DFT results

Ba2WInO6 (Fm-3m, No. 225), neutral W self-interstitial, simulation box of 30 atoms by r2SCAN → electronic DOS in a window of about ±0.4 eV centered on the Fermi energy 0.360 states/eV per atom
Zr4PtCu (P4/mmm, No. 123), Co substituting for Pt, sublattice concentration 1/4 by HSE06 → electronic DOS in a window of about ±0.4 eV centered on the Fermi energy 0.528 states/eV per atom, spin polarization near E_F -1.20 %, cell spin magnetic moment 1.207 μ_B, largest on-site spin moment 1.874 μ_B
V4AgTe8 (I-4m2, No. 119), I substituting for Te (4-fold site), sublattice concentration 1/16 by PBEsol → electronic DOS in a window of about ±0.4 eV centered on the Fermi energy 0.561 states/eV per atom, spin polarization near E_F 14.97 %, cell spin magnetic moment 12.65 μ_B, largest on-site spin moment 1.635 μ_B
CuSnBiTe3 (P21/m) by BEEF-vdW → electronic DOS in a window of about ±0.4 eV centered on the Fermi energy 0.246 states/eV per atom